DFT results

P63mc CdS(10-10) on Cmcm BaZnOS(110); r2SCAN+rVV10; work of separation 0.93 J/m²; shortest distance across 2.27 Å; interface dipole 0.71 eV
W$_5$Si$_3$(110)/SrCl$_2$(110) interface; r2SCAN+rVV10 (remark: this method failed a lab check: work of separation); work of separation 0.93 J/m²
AuZn(100)/Sb$_2$TeSe$_2$(0001) interface; r2SCAN+rVV10 (remark: this method failed a lab check: work of separation); work of separation 0.66 J/m²
P63/mmc Zr2InN(0001) on Pnma GdScO3(110); r2SCAN+rVV10 (remark: this method failed a lab check: work of separation); work of separation 2.51 J/m²
Pm-3m Fe4N(100) on Pnma BaI2(100); r2SCAN+rVV10 (remark: this method failed a lab check: work of separation); work of separation 0.96 J/m²
Pt$_2$Si(100)/InAs(100) interface; r2SCAN+rVV10 (remark: this method failed a lab check: work of separation); work of separation 1.96 J/m²
Os(0001) coating on N-terminated Ta$_2$N(11$\bar{2}$1); r2SCAN+rVV10; work of separation 3.47 J/m²; work of adhesion (at most twice the metal's surface energy) 3.47 J/m²; contact angle 93 degrees; spacing 1.62 Å
ZnGeAs$_2$(110)/GaP(110) interface; r2SCAN+rVV10; work of separation 1.84 J/m²; shortest distance across 2.31 Å; interface dipole -0.07 eV
Fm-3m ScS(100) on Fm-3m Co(100); r2SCAN+rVV10; work of separation 2.01 J/m²; shortest distance across 2.20 Å; contact potential -1.75 eV
F-43m SiGe(110) on I4mm Pb2ZrTiO6(110) [perovskite (100)]; r2SCAN+rVV10; work of separation 1.27 J/m²; shortest distance across 1.65 Å; interface dipole 1.80 eV
TaSe$_3$(10$\bar{1}$)/Rh(111) interface; r2SCAN+rVV10; work of separation 1.31 J/m²; shortest distance across 2.33 Å; contact potential 0.04 eV
Pa-3 SrN2O6(111) on Fm-3m HfO2(111); r2SCAN+rVV10; work of separation 0.42 J/m²; shortest distance across 2.35 Å; interface dipole -0.25 eV
LiTa$_2$S$_4$ (2L); r2SCAN+rVV10 (remark: this method failed a lab check: work of separation); work of separation 0.407 J/m²
Pb(001) coating on TiSi(110); r2SCAN+rVV10; work of separation 1.20 J/m²; work of adhesion (at most twice the metal's surface energy) 0.93 J/m²; contact angle 0 degrees; spacing 2.05 Å
SrS(100)/GeS$_2$(001) interface; r2SCAN+rVV10; work of separation 0.26 J/m²; shortest distance across 3.24 Å; interface dipole -0.21 eV
Tb(10$\bar{1}$0)/TiS$_3$(001) interface; r2SCAN+rVV10 (remark: this method failed a lab check: work of separation); work of separation 3.55 J/m²
trigonal La$_2$O$_3$(0001)/GaS(0001) interface; r2SCAN+rVV10; work of separation 0.31 J/m²; shortest distance across 3.06 Å; interface dipole 0.02 eV
NaBr(110)/Bi$_2$O$_2$Se(103) interface; r2SCAN+rVV10; work of separation 0.41 J/m²; shortest distance across 2.33 Å; interface dipole 0.22 eV
VFeSb(110)/InP(110) interface; r2SCAN+rVV10; work of separation 2.39 J/m²; shortest distance across 2.19 Å; interface dipole -0.08 eV
C2/c Pd5B2(100) on Fm-3m CoSi2(111); r2SCAN+rVV10; work of separation 3.21 J/m²; shortest distance across 2.25 Å; contact potential -0.40 eV
Cs$_2$PtC$_2$(11$\bar{2}$0)/GeAsSe(001) interface; r2SCAN+rVV10; work of separation 0.52 J/m²; shortest distance across 2.57 Å; interface dipole -2.12 eV
cubic LaPt2 (110) on top of cubic Tl2PtCl6 (110); r2SCAN+rVV10 (remark: this method failed a lab check: work of separation); work of separation 2.43 J/m²
Tl(0001) coating on Ta-terminated ε-TaN-structured TaN(0001); r2SCAN+rVV10; work of separation 2.89 J/m²; work of adhesion (at most twice the metal's surface energy) 0.94 J/m²; contact angle 0 degrees; spacing 2.19 Å
Mo$_2$GaC(0001)/Hf$_3$Ge(110) interface; r2SCAN+rVV10; work of separation 5.08 J/m²; shortest distance across 2.71 Å; contact potential 0.78 eV
CsBr(110)/AlInN$_2$(100) [wurtzite (11-20)] interface; r2SCAN+rVV10; work of separation 0.44 J/m²; shortest distance across 2.51 Å; interface dipole -1.83 eV
PtSe$_2$(0001)/Hf$_2$Si(101) interface; r2SCAN+rVV10; work of separation 1.96 J/m²; shortest distance across 2.43 Å; contact potential 1.44 eV
PdCoO$_2$(01$\bar{1}$5)/LaOF(101) interface; r2SCAN+rVV10 (remark: this method failed a lab check: work of separation); work of separation 1.31 J/m²
LaOS(111)/InGaP$_2$(100) [zincblende (110)] interface; r2SCAN+rVV10; work of separation 0.57 J/m²; shortest distance across 2.17 Å; interface dipole -1.61 eV
NiSi$_2$(111)/Ag(111) interface; r2SCAN+rVV10; work of separation 2.07 J/m²; shortest distance across 2.44 Å; contact potential 0.17 eV
ScSi(010)/Rb$_2$ZnCl$_4$(001) interface; r2SCAN+rVV10 (remark: this method failed a lab check: work of separation); work of separation 0.38 J/m²
Na(110) coating on YB$_6$(111); r2SCAN+rVV10; work of separation 0.82 J/m²; work of adhesion (at most twice the metal's surface energy) 0.53 J/m²; contact angle 0 degrees; spacing 2.29 Å
Nb$_3$B$_2$(110)/Pd$_2$Si(0001) interface; r2SCAN+rVV10; work of separation 3.96 J/m²; shortest distance across 2.16 Å; contact potential -0.92 eV